First-principles data

Compound & Symmetry & Case & Functional & Remark & Result \\
\hline
Ni$_2$Te$_3$O$_8$ & C2/c & - & r2SCAN+U and PBEsol+U & - & largest ω$_{LO}$ among the polar modes 758 cm^-1 \\
LaNiZnSn$_2$ & P4/nmm & - & DFT-r2SCAN & - & phonon energy at which the cumulative resistivity at 77 K reaches 50% of its total 9.3 meV \\
Sr$_2$PbO$_4$ (strontium orthoplumbate) & Pbam & - & DFT-r2SCAN & - & ion-clamped dielectric constant 4.25; ionic part of the relative permittivity 9.32; optical index n 2.06; birefringence 0.127; sub-gap reflectivity R 0.120; α$_e$ 13.6 Å³ per formula unit \\
KTbGeS$_4$ & P2$_1$ & at a temperature of 600 K & r2SCAN+rVV10 & - & median mean free path of heat carriers 8.8 nm; median v$_g$ (heat carriers) 2.1 km s⁻¹; τ$_{median}$ of heat-conducting phonons 3.9 ps \\
GeRuTe & P2$_1$/c & - & DFT-r2SCAN & - & rms displacement of Te along the a axis at 298 K 0.066 Å; b-axis RMS displacement of Te at 298 K 0.062 Å; Te c-axis RMS displacement at 298 K 0.060 Å \\
CaInMo2O8 & I-4 & - & DFT-HSE06 & - & ion-clamped dielectric constant 4.86; optical index n 2.20; birefringence 0.137; sub-gap reflectivity R 0.141; α$_e$ 19.6 Å³ per formula unit \\
AgGaTeSe & I2$_1$2$_1$2$_1$ & electrons & r2SCAN+SOC & The undoped crystal's own electrons and holes change the coefficient by 10 μV/K or more up to 10¹⁸ per cm³ at 900 K, and the second set's often at heavier doping and lower temperature too. Those values hang on the gap, and on giving electrons and holes the same relaxation time. r2SCAN usually makes a gap too narrow. HSE06 gives these bands a gap of 1.18 eV & thermopower S with 1e+18 carriers/cm³ at 900 K -336 μV K⁻¹; thermopower S with 1e+19 carriers/cm³ at 900 K -173 μV K⁻¹; thermopower S with 1e+20 carriers/cm³ at 900 K -77 μV K⁻¹ \\
MnTi$_2$O$_5$ & C2/c & at a temperature of 600 K & r2SCAN+U & - & 100 × F$_{cubic}$/F$_{harmonic}$ at classical thermal displacements 21; percent of heat-carrying phonon scattering due to four-phonon processes 11; percentage of lattice thermal conductivity from wave-like tunnelling 33 \\
PdCr$_2$O$_6$ & Pnnm & - & r2SCAN+U & - & average phonon frequency of the Pd atoms 271 cm^-1; average phonon frequency of the Cr atoms 316 cm^-1; average phonon frequency of the O atoms 481 cm^-1 \\
CsNi$_2$F$_6$ & Fd$\bar{3}$m & - & r2SCAN+U & - & average self-force constant of Cs 22 N/m; average self-force constant of Ni 341 N/m; average self-force constant of F 99 N/m \\
h-yttrium indium oxide & - & electrons & r2SCAN+SOC & - & thermopower S with 1e+18 carriers/cm³ at 900 K -523 μV K⁻¹; thermopower S with 1e+19 carriers/cm³ at 900 K -327 μV K⁻¹; thermopower S with 1e+20 carriers/cm³ at 900 K -148 μV K⁻¹ \\
LaScMoO$_6$ & P312 & - & DFT-r2SCAN & - & frequency of the strongest IR mode 272 cm^-1; intensity of the strongest IR band 3245 km/mol; IR intensity summed over all modes 13109 km/mol; largest ω$_{LO}$ among the polar modes 737 cm^-1 \\